We ran r²SCAN on NbMo4Ni4P4 (#87) (remark: +3.62 eV and +2.79 eV on other faces) and found that its adsorption energy of C less that of O by r2SCAN is 3.09 eV.

When Rh5B2 (#15) is calculated with r²SCAN (remark: +1.26 eV and +2.15 eV on other faces), the adsorption energy of C less that of O by r2SCAN is 2.094 eV.

When TaNb4Ni4P4 (#87) is calculated with r²SCAN (remark: +4.06 eV and +3.53 eV on other faces), the adsorption energy of C less that of O by r2SCAN is 4.02 eV.